Calculated properties

| crystal | space group | system | method | remark | result |
|---|---|---|---|---|---|
| Zn2SnTe2Se2 | P2, #3 | 6 GPa | PBEsol | without LO-TO splitting | highest zone-center phonon 238 cm⁻¹ |
| PdAu3 | I4/mmm, #139 | - | HSE06 | - | density of states within about 0.2 eV of the Fermi level 0.253 states/eV per atom; mean Fermi velocity 11.78 10⁵ m/s |
| Ag4Zn2InGa | Cmmm | - | rev-vdW-DF2 | doubtful: it includes the strain energy of another functional's geometry | formation energy 0.0 eV per atom |
| CsZnTlF4 | I4mm, #107 | uniaxial ε_[001] = +3%, ε⊥ = 0 | r2SCAN | - | lowest optical phonon at the zone centre (negative if imaginary) 32.26 cm⁻¹; mean electronic relative permittivity 2.720; long-wavelength refractive index (mean over directions) 1.649; birefringence (extraordinary less ordinary index) -0.048 |
| RbKCd2Cl4Br2 | I4/mmm | - | PBEsol | - | volume 29 Å³ per atom |
| ScAgPtZn | F-43m | on the lattice of ScRhPtZn | HSE06 | - | calculated band gap 0.0 eV |
| KAuCl2 | R-3m, #166 | - | PBEsol+D3(BJ) | doubtful: it relaxed to a cell whose proportions differ from the given one's by over 8% | calculated smallest direct gap 3.896 eV |
| NbZr3Ga2 | Fmm2, #42 | - | r2SCAN | - | formation energy -0.5 eV per atom |
| CuZn2Al6 | P-62m, #189 | - | PBEsol | without LO-TO splitting | highest zone-center phonon 300 cm⁻¹ |
| LuScO2S | P4mm, #99 | - | r2SCAN | - | birefringence (extraordinary less ordinary index) -0.025 |
| HgZn3S2Se2 | Pm | +1% uniaxial strain along [100] | PBEsol | - | energy relative to the unstrained cell 0.692 meV/atom; uniaxial stress, positive in tension 1.003 GPa |
| YPbO2Cl | I4mm, #107 | in the LaPbO2Cl lattice | DD-r2SCANH | - | calculated smallest direct gap 5.011 eV |
| ordered In0.5Al0.5Sb | P-4m2, #115 | - | PBEsol+D3(BJ)-ATM+SOC | - | calculated smallest direct gap 0.420 eV |
| KSrIrH6 | F-43m, #216 | - | r2SCAN | - | formation energy -0.6 eV per atom |
| CsRb2Br3 | P-3m1 | on the lattice of CsRb2Cl3 | PBEsol | - | lowest optical phonon at the zone centre (negative if imaginary) 55.00 cm⁻¹ |
| BiSb3STe5 | Pm, #6 | uniaxial strain ∥ [001]: +1.2% | r2SCAN+D3(BJ) | - | calculated smallest direct gap 0.426 eV |
| W2TiS5Te | Cm, #8 | - | rVV10 | - | volume 21 Å³ per atom |
| RuMoSi4C6 | P3m1 | - | HSE06 | - | calculated band gap 0.0 eV |
| BaSrNi2Si2 | P4mm | - | HSE06 | - | density of states within about 0.2 eV of the Fermi level 0.513 states/eV per atom; shear modulus (Hill average) 16.92 GPa; Young's modulus (Hill average) 42.62 GPa; elastic constant C11 81.16 GPa; elastic constant C12 8.36 GPa; elastic constant C13 18.56 GPa |
| CaZn2Ge2 | Fmmm | - | HSE06 | - | calculated band gap 0.0 eV |
| Rb2O | P6_3/mmc, #194 | - | r2SCAN | doubtful: it includes the strain energy of another functional's geometry | energy relative to the Fm-3m structure 50.28 meV/atom |
| Sc4N2SbTe | P-6m2, #187 | - | PBEsol | - | density of states within about 0.2 eV of the Fermi level 0.592 states/eV per atom; shear modulus (Hill average) 67.45 GPa; Young's modulus (Hill average) 170.2 GPa; elastic constant C11 197.8 GPa; elastic constant C12 78.96 GPa; elastic constant C13 73.64 GPa |
| SrMgTi2O6 | Fm-3m, #225 | - | LMBJ | - | electron effective mass 0.77 electron masses |
| La2Co4Ge3As | Amm2, #38 | in the La2Co4Sb3As lattice | r2SCAN | - | lowest optical phonon at the zone centre (negative if imaginary) 58.44 cm⁻¹ |
| MgZn5Te6 | P-31m | - | LDA | - | density of states within about 0.4 eV of the Fermi level 0.326 states/eV per atom |
| GeSb2Te4 | R3m, #160 | -2% (0001) biaxial strain | rVV10 | - | lowest optical phonon at the zone centre (negative if imaginary) 32.21 cm⁻¹ |
| CaCd2Ga2N4 | Cm, #8 | - | PET-OMat-S (machine-learned potential) | without LO-TO splitting | highest zone-center phonon 651 cm⁻¹ |
| Bi4Sb2S3 | P-3m1, #164 | +1.5% (0001) biaxial strain | HSE06+D3 | - | calculated band gap 0.7 eV |
| BaMgZn2 | Fm-3m | - | WC | - | volume 25 Å³ per atom |
| TiNbTaN3 | Cm, #8 | - | LDA | doubtful: it includes the strain energy of another functional's geometry | formation energy -1.9 eV per atom |
| orthorhombic CsPbBr3 | Pnma | +1.6% uniaxial strain along [001], other dimensions held | r2SCAN | - | mean distance to the nearest neighbour 3.123 Å; shortest distance from Br to its first shell of neighbours 2.872 Å; longest distance from Br to its first shell of neighbours 3.256 Å |
| Mg2Y2LuIn | P-3m1, #164 | -1.5% (0001) biaxial strain | PET-OMAD-S (machine-learned potential) | - | energy relative to the unstrained cell 4.610 meV/atom; mean in-plane stress, positive in tension -1.981 GPa |